Computed values

## Zr4FeCu3 (space group P4/mmm)
r2SCAN results
remark: metallic, and in good metals electrons carry most of the heat
bulk over shear modulus: 3.31
longitudinal sound speed: 4.82 km/s
transverse sound speed: 2.24 km/s
mean sound speed: 2.52 km/s
Debye temperature: 291 K
minimum lattice thermal conductivity: 0.78 W/(m K)

## Sr2Nb2O7 (space group Cmcm)
r2SCAN results
bulk over shear modulus: 1.91
longitudinal sound speed: 6.61 km/s
transverse sound speed: 3.67 km/s
mean sound speed: 4.08 km/s
Debye temperature: 505 K
minimum lattice thermal conductivity: 1.3 W/(m K)

## TbCoSi (space group P4/nmm)
r2SCAN results
remark: metallic, and in good metals electrons carry most of the heat
bulk over shear modulus: 1.63
longitudinal sound speed: 4.70 km/s
transverse sound speed: 2.73 km/s
mean sound speed: 3.03 km/s
Debye temperature: 347 K
minimum lattice thermal conductivity: 0.84 W/(m K)

## CaNbVO6 (space group P-31c)
r2SCAN results
bulk over shear modulus: 2.29
longitudinal sound speed: 6.70 km/s
transverse sound speed: 3.52 km/s
mean sound speed: 3.94 km/s
Debye temperature: 506 K
minimum lattice thermal conductivity: 1.4 W/(m K)

## Bi (space group Cmmm)
r²SCAN+rVV10 results
remark: metallic, and in good metals electrons carry most of the heat
bulk over shear modulus: 2.24
longitudinal sound speed: 2.52 km/s
transverse sound speed: 1.33 km/s
mean sound speed: 1.49 km/s
Debye temperature: 137 K
minimum lattice thermal conductivity: 0.27 W/(m K)
measured: Bi (R-3m): longitudinal speed of sound = 2200 m/s (polycrystal), Debye temperature = 119 K (low-temperature value); Bi (α-As type, R-3m): transverse speed of sound = 1140 m/s

## ordered AgTe0.5SeS0.5 (space group Cc)
r²SCAN+rVV10 results
bulk over shear modulus: 1.84
longitudinal sound speed: 2.34 km/s
transverse sound speed: 1.31 km/s
mean sound speed: 1.46 km/s
Debye temperature: 151 K
minimum lattice thermal conductivity: 0.33 W/(m K)

## Co2VSe4 (space group C2/m)
r2SCAN results
remark: metallic, and in good metals electrons carry most of the heat
bulk over shear modulus: 1.79
longitudinal sound speed: 4.88 km/s
transverse sound speed: 2.76 km/s
mean sound speed: 3.07 km/s
Debye temperature: 352 K
minimum lattice thermal conductivity: 0.86 W/(m K)

## HfNb3Sn2C2 (space group P3m1)
r2SCAN results
remark: metallic, and in good metals electrons carry most of the heat
bulk over shear modulus: 2.14
longitudinal sound speed: 5.41 km/s
transverse sound speed: 2.90 km/s
mean sound speed: 3.24 km/s
Debye temperature: 381 K
minimum lattice thermal conductivity: 0.97 W/(m K)

## BaAlSi (space group P-6m2)
r2SCAN results
remark: metallic, and in good metals electrons carry most of the heat
bulk over shear modulus: 1.28
longitudinal sound speed: 5.27 km/s
transverse sound speed: 3.26 km/s
mean sound speed: 3.60 km/s
Debye temperature: 353 K
minimum lattice thermal conductivity: 0.71 W/(m K)

## BaV2SiO8 (space group P-3)
r2SCAN results
bulk over shear modulus: 0.99
longitudinal sound speed: 4.96 km/s
transverse sound speed: 3.26 km/s
mean sound speed: 3.57 km/s
Debye temperature: 443 K
minimum lattice thermal conductivity: 1.1 W/(m K)

## Mg2Pt8Sb (space group P4/mmm)
r2SCAN results
remark: metallic, and in good metals electrons carry most of the heat
bulk over shear modulus: 2.55
longitudinal sound speed: 4.29 km/s
transverse sound speed: 2.18 km/s
mean sound speed: 2.44 km/s
Debye temperature: 287 K
minimum lattice thermal conductivity: 0.75 W/(m K)

## Sr2ZnAsP (space group Cmc21)
r²SCAN+rVV10 results
bulk over shear modulus: 2.00
longitudinal sound speed: 4.21 km/s
transverse sound speed: 2.31 km/s
mean sound speed: 2.57 km/s
Debye temperature: 259 K
minimum lattice thermal conductivity: 0.56 W/(m K)